Simulation summary

The (0 0 1) facet of tetragonal calcium oxide (CaO₂) (space group I4/mmm, no. 139) was studied in r2SCAN meta-GGA, where its ionization potential (IP) equals 5.63 eV.
Within r2SCAN+rVV10, monoclinic PrCuS₂(001) grown on gallium selenide (0001) [P6₃/mmc] is found to have a work of interfacial separation of 0.260 J m⁻², a shortest interatomic distance across the interface of 3.22 Å and an interface dipole of 0.129 eV.